{"compound": "Zn3BeS4", "space_group": "I-42m", "method": "r²SCAN+rVV10", "E_f [eV per atom]": -1.0}
{"compound": "stannite Cu2MnGeTe4", "method": "r2SCAN", "E_f [eV per atom]": -0.2}